| Compound | Symmetry | Method | Remark | Result |
|---|---|---|---|---|
| V₃Mn₆AlGa₂ | Immm | r²SCAN | doubtful | V/N 13.9 Å³/atom |
| VTa₅Pt₂ | P4̄m2 | PBEsol+SOC | - | electronic DOS in a window of about ±0.2 eV centered on the Fermi energy 1.128 states/eV per atom; maximum site-projected spin moment 0.451 Bohr magnetons; highest atom-resolved orbital moment m_L in absolute value 0.019 Bohr magnetons |
| CaAl₂SnO₆ | R3 | r²SCAN | - | effective mass of electrons 0.41 m₀ |
| Li3AgAu2At6 | P31m | HISS+SOC | - | calculated E_g 0.83 eV |